With DFT (PBEsol), we obtain for V2GaO6 (space group C2/m, no. 12) a magnetic moment of 0.11 μB/atom.